Calculated properties

r2SCAN+rVV10 run on LaPdBi [F-43m], (100) surface finished: ionization potential = 3.60 eV